Computed values

According to r²SCAN, Sr₂CrNbO₆ in No. 12 (under an applied pressure of 4 GPa) (remark: not the ground state) has a volume per atom of 12.0 Å3/atom.
At the GGA-PBEsol level, YNbS₄ in No. 13 shows a B_0 of 79 GPa.
At the GGA-PBEsol level, CdZn₇S₇Se in No. 156 shows an elastic stiffness constant C13 of 44.91 GPa, an elastic stiffness constant C33 of 139.6 GPa, an elastic stiffness constant C44 of 25.08 GPa, a VRH Poisson's ratio of 0.319, a longitudinal sound velocity v_l (polycrystalline) of 5.038 km/s and a polycrystalline shear wave velocity of 2.600 km/s.
At the r²SCAN level, SrMgZnGa₂ in No. 119 (+1.5% biaxial strain parallel to (110), zero out-of-plane strain) (remark: without LO-TO splitting) shows a highest phonon wavenumber at q = 0 (without LO–TO splitting) of 237 cm^-1.
At the HSE level, Sr₂ScNbO₆ in No. 12 shows a theoretical electronic band gap of 4.51 eV.
According to HSE12s+SOC, Ta₃Ru in No. 123 has a volume per atom of 16.7 Å3/atom.
At the HSEsol level, ZrPtSi₂ in No. 166 shows a DOS within ~0.2 eV of E_F of 0.147 states/eV per atom, an arithmetic mean of the Voigt and Reuss shear moduli of 68.15 GPa, a Hill Young's modulus E_H of 180.6 GPa, an elastic stiffness constant C11 of 318.5 GPa, an elastic stiffness constant C12 of 159.7 GPa and an elastic stiffness constant C13 of 122.2 GPa.
According to r²SCAN, Ti₂Au in No. 139 has a volume per atom of 17.0 Å3/atom.
According to r²SCAN, AuIn in P63/mmc has a DOS within ~0.2 eV of E_F of 0.399 states/eV per atom and a mean Fermi speed of 10.64 10⁵ m/s.
At the MACE-MPA-0+D3(BJ) (machine-learned potential) level, MgZn3Te4 in P-43m (+3% biaxial strain in the (110) plane) shows an E(ε) − E(0) of 13.39 meV/atom and an average in-plane normal stress (+ tensile, − compressive) of 2.367 GPa.
At the GGA-PBEsol level, chalcopyrite CdSnSb₂ (under biaxial strain of -1.2% in the (100) plane) shows a volume per atom of 33.9 Å3/atom.
At the HSE level, Ca₂PtP in No. 38 shows an enthalpy of formation of -1.05 eV per atom.
According to r2SCAN+SOC, MgLuZn in P-62m has a DOS within ~0.2 eV of E_F of 0.587 states/eV per atom.
At the r2SCAN+D3(BJ) level, Ga₃TeSe₂ in No. 8 (under biaxial strain of -0.5% in the (001) plane) (remark: without LO-TO splitting) shows a highest phonon wavenumber at q = 0 (without LO–TO splitting) of 303 cm^-1.
At the HSE level, MoGeSi in No. 65 shows an enthalpy of formation of -0.34 eV per atom.
According to HSE, MgZnS2 in I-42d (+3% uniaxial strain along [110], other dimensions held) has a theoretical electronic band gap of 3.67 eV.
According to GGA-PBEsol, NbPd₂Al in No. 123 (under an applied pressure of 4 GPa) has a frequency of the lowest Γ-point optical mode (negative values denote imaginary frequencies) of 121.5 cm^-1.
At the vdW-DF3-opt2 level, Sc₃Hf₂ZrP₆ in No. 12 shows a volume per atom of 18.1 Å3/atom.
According to rSCAN, IrGe in No. 62 has a DOS within ~0.2 eV of E_F of 0.513 states/eV per atom.
At the MS1 level, K3MgCuBiO6 in C2 (remark: doubtful) shows a CBM effective mass of 0.69 m₀.
At the optB88-vdW level, LiRuAs in P-62m shows a DOS within ~0.2 eV of E_F of 0.339 states/eV per atom.
At the GGA-PBEsol level, Ba₂LuZrO₆ in No. 12 (remark: without LO-TO splitting) shows a highest phonon wavenumber at q = 0 (without LO–TO splitting) of 715 cm^-1.
At the r²SCAN level, YCuPdIn in F-43m (on the lattice of YPtPdIn) shows a frequency of the lowest Γ-point optical mode (negative values denote imaginary frequencies) of 66.89 cm^-1.
At the GGA-PBEsol level, KGeP in P3m1 (remark: doubtful: two programs disagree under PBEsol) shows a low-frequency dielectric constant of 12.6.